DFT results

| Compound | Case | Theory | Remark | Result |
|---|---|---|---|---|
| clean Si(001)-2×1 | band of the bend of SiH bonded to three Si (the lower in wavenumber of 2 such; one mode per cell) at the reacting site after the step BH3(g) → BH2* + H* (at the two atoms of one dimer (bare Si and bare Si)), 2.4 nm² cell | r2SCAN+rVV10 | the product may have lower forms | harm. freq. 573 cm⁻¹; harmonic freq. (deuterated, H → D) 438 cm⁻¹ |
| α-cristobalite SiO$_2$(101) slab bearing 4.9 single silanols (≡Si-OH) per square nanometer of surface | band of the skeletal bend at C bonded to three C and N (mixed with the C-C stretch of CH3 bonded to C; rock of CH3 bonded to C; the highest in wavenumber of 3 such; 5 modes per cell) at the reacting site after the step O-H* + Mo(NtBu)2(NMe2)2 → O-Mo(NtBu)2(NMe2)* + HNMe2, cell area 1.6 nm² | PBEsol | such values missed their lab check in r2SCAN+rVV10; the product may have lower forms | intensity-weighted mean harmonic frequency 1186 cm⁻¹ |